Calculated properties

LaMnSbO(100) slab [P4/nmm], LaMnSbO termination above LaMnSbO, from the bulk band edges by HSE06 → conduction band minimum below the vacuum level 2.64 eV
ZrSiO4 [I41/amd], P on Si's site next to P on Si's site by r2SCAN (remark: some electrons of P_Si–P_Si(-4) may be the host's own; P_Si–P_Si(-4) may not be converged) → (4-/2-) level relative to the valence band maximum 5.32 eV
Sc3Ir4Zn [P4/mmm], (100) surface, ending in Sc3Zn over 4 Ir by r2SCAN → work function Φ 3.41 eV
SrYAgSe3(010) slab [Cmcm], Sr termination above 2 Se by r²SCAN+rVV10 → energy of occupied surface states above the valence band maximum 0.25 eV, unoccupied surface-state position below the conduction band edge 0.11 eV, isotropic part of the surface stress tensor (positive for tension) -0.6 N/m
WMoS4 [P-6m2], F atom occupying a S lattice site, site 2g at 0 0 0.38 by r²SCAN+rVV10 with HSE06 band edges → (0/+) level relative to the valence band maximum 0.50 eV, (0/+) level's depth below the conduction band minimum 0.87 eV, (-/0) level relative to the valence band maximum 1.36 eV, (-/0) level's depth below the conduction band minimum 0.01 eV
CoSF [P2/m], (110) surface, ending in F over S, from the bulk band edges by HSE06 → conduction band minimum below the vacuum level 3.87 eV
Ag2CdZn3Ga2S8(011) slab [P1], Ag termination above S and, on the other side, AgS termination above CdS by r2SCAN → mean surface excess energy per unit area 0.36 J m-2, azimuthally averaged mean surface stress (tensile > 0) -0.2 N/m
Sr3GeO [Pnma], O vacancy by r²SCAN+rVV10 with HSE06 band edges (remark: further charges may be stable) → number of unpaired spins in charge state +1 1, number of unpaired spins in charge state 0 0.00